DFT results

| crystal | symmetry | system | functional | remark | result | experiment |
|---|---|---|---|---|---|---|
| Hf2Te3Se5 | #6 | - | DFT (LDA) | doubtful: it includes the strain energy of another functional's geometry | energy of formation -0.67 eV per atom | - |
| Sn2PtSe6 | P-31m | sheet, 2 layers | rVV10 | - | electron affinity 4.89 eV | - |
| YInI6 | #5 | 2D slab, 1 monolayer | rVV10 | - | ionization potential 6.45 eV | - |
| Ti3AgS6 (11-20) surface | #148 | 11.7-Å-thick slab | DFT (LDA) | - | work function 5.53 eV | - |
| Cd8SSe3Te4 | #156 | - | DFT-r2SCAN | - | lattice constant a 4.464 Å; lattice constant c 29.22 Å | - |
| La6As2SeS3 | C2/m | neutral S interstitial, 36-atom cell, from the pure elements | WC | doubtful: it includes the strain energy of another functional's geometry | defect formation energy -0.47 eV | - |
| La4Ni3O8 | I4/mmm | - | DFT-r2SCAN | - | net spin moment of the cell 4 μB; largest spin moment on one atom 0.756 μB | - |
| TlI3 | Pnma | (001) surface, 9.6 Å film | optPBE-vdW | - | ionization potential 6.31 eV | - |
| CoCu2 | P-6m2 | (11-20) surface, 7.4 Å film | DFT-HSE06 | - | calculated band gap 0.00 eV | - |
| Ba2YOsO6 | Fm-3m | (110) surface, 8.8 Å film | DFT-r2SCAN | not the ground state | density of states within about 0.2 eV of the Fermi level 0.214 states/eV per atom; spin polarisation near the Fermi level 48.08 %; largest spin moment on one atom 1.234 μB | - |
| Nb2Pt9Au | #123 | neutral Pt monovacancy (site 4 of 4), vs. pure elements, 24 atoms/cell | PET-MAD-S 1.6 (machine-learned potential) | - | defect formation energy 1.82 eV | - |
| PtSSe | #164 | 2D slab, 1 monolayer | r2SCAN+D3(BJ) | - | cleavage energy 0.44 J/m² | - |
| Ba5BiAs2 | #140 | neutral Ba monovacancy (4-fold site), periodic cell with 32 atoms | vdW-DF-cx | - | density of states within about 0.4 eV of the Fermi level 0.328 states/eV per atom | - |
| BaNi2Al9 | #191 | Ni-site Zn, 1 of 4 replaced | DFT-HSE06 | - | density of states within about 0.4 eV of the Fermi level 0.349 states/eV per atom | - |
| K2CaBr4 | #12 | - | DFT-HSE06 | - | volume 34.9 Å³ per atom | - |
| Mo5Al3 | I4/mcm | (001) surface, 6.6 Å film | DFT-HSE06 | - | work function 4.76 eV | - |
| kesterite CZGS | #82 | - | DFT-PBEsol | - | median energy of the optical transitions 4.330 eV | - |
| Ca6O5F | #12 | - | DFT-HSE06 | - | density of states within about 0.4 eV of the Fermi level 0.181 states/eV per atom | - |
| ZrO2 | P42/nmc | Ba substituting for Zr, 1 in 16 | PBE0 | - | calculated widest gap near the Fermi level 6.210 eV; calculated gap between filled and empty levels 6.210 eV | undoped ZrO2 (tetragonal, P42/nmc): band gap 5.8 eV |
| Sn4Ge4SeTe7 | #1 | neutral Sn-on-Te antisite defect (site 6 of 7), periodic cell with 32 atoms | SG4 | - | calculated gap between filled and empty levels 0.000 eV | - |
| Fe3Co2 (110) surface | #123 | 4.0-Å-thick slab | DFT-HSE06 | doubtful | spin polarisation near the Fermi level -9.91 % | - |
| NbSeI (001) surface | #216 | 10.7-Å-thick slab | DFT-HSE06 | - | calculated band gap 1.09 eV | - |
| RbCaCO3F (11-20) surface | #187 | 12.8-Å-thick slab | DFT-PBEsol | - | electron affinity 1.54 eV | - |
| La2PdCu3Sn4 | #21 | Sn-site Bi (site 2 of 3), 1 of 12 replaced | DFT-r2SCAN | - | substitution energy 0.37 eV | - |
| AuBiAs (001) surface | #198 | 6.6-Å-thick slab | DFT-HSE06 | doubtful: this k-mesh is coarse for a metal | electron affinity 4.43 eV | - |
| FrMnSb | #129 | neutral Sb monovacancy, vs. pure elements, 24 atoms/cell | DFT-r2SCAN | - | defect formation energy 3.60 eV | - |
| CeSbTe (101) surface | #129 | 7.8-Å-thick slab | DFT-r2SCAN | - | net moment 0.33 μB per atom | - |
| Sc8InS4 | I4/m | - | BLYP | doubtful: it includes the strain energy of another functional's geometry | energy of formation -1.21 eV per atom | - |
| HfTi2C2N | #107 | neutral interstitial H atom, vs. pure elements, 30 atoms/cell | DFT-HSE06 | doubtful: it includes the strain energy of another functional's geometry | defect formation energy 1.18 eV | - |
| Ca6RhPt | #38 | neutral Ca self-interstitial, vs. pure elements, 24 atoms/cell | DFT-PBEsol | - | defect formation energy 2.17 eV | - |
| Zr2Fe3Ge | #194 | neutral Zr-on-Fe antisite defect, periodic cell with 36 atoms | DFT-PBEsol | - | density of states within about 0.4 eV of the Fermi level 0.730 states/eV per atom; spin polarisation near the Fermi level -8.56 %; net spin moment of the cell 20.65 μB; largest spin moment on one atom 1.641 μB | - |
| MgZn4S3Te2 (11-20) surface | #160 | 6.0-Å-thick slab | HSE03 | - | calculated band gap 2.89 eV | - |